Computed values

diamond-cubic germanium (Fd-3m), N_Ge-V_Ge, measured cell parameters, net charge -2, electron spin 1/2, defect symmetry close to Cs
functional: HSE06
remark: probably depends on the cell's size; sensitive to the k-mesh
total spin population on the Ge atoms: 1.00 electrons
total spin population on the N atoms: 0.00 electrons